WC gives Al7Ga (11-20) (space group R-3m) (6.9 Å film) (remark: doubtful) a Fermi-level density of states of 0.291 states/eV per atom. PBEsol gives a film with its surfaces parallel to the (100) planes of Ga2Ta3 (about 10 Å thick, with B for the outermost Ga) a calculated electronic band gap of 0.0 eV. PBE predicts that defect chalcopyrite Al2CdTe4 (space group I-4) has a maximum zone-centre phonon frequency ω_max of the modelled cell of 313.6 cm-1. PBEsol+D3 gives the (10-10) surface of MgZn5O6 (space group P31m) (9.7 Å film) (remark: doubtful: it includes the strain energy of another functional's geometry) an E_surf of 1.6 J m⁻².